According to r²SCAN+U, AlVMo2O6 (space group R3) (remark: the magnetic order is undecided) has a magnetic moment per atom of 0.00 μ_B/atom.

At the r²SCAN level, MnFe6ZnC (space group I-4m2) shows a magnetic moment per atom of 2.02 μ_B/atom.

At the r²SCAN level, AcSI (space group P21/c) shows a magnetic moment per atom of 0.00 μ_B/atom.

According to r²SCAN, AlTaP2N6 (space group C2/c) has a magnetic moment per atom of 0.00 μ_B/atom.

According to r²SCAN+D4, ordered NI0.5Br0.5O3 (space group C2) has a magnetic moment per atom of 0.00 μ_B/atom.

According to r²SCAN+rVV10, CuGaI4 (space group Pc) has a magnetic moment per atom of 0.00 μ_B/atom.

According to r²SCAN+rVV10, Cs2ScInBr6 (space group Fm-3m) has a magnetic moment per atom of 0.00 μ_B/atom.

According to r²SCAN+U+rVV10, CrOBr (space group Pmmn) (remark: the magnetic order is undecided) has a magnetic moment per atom of 1.00 μ_B/atom.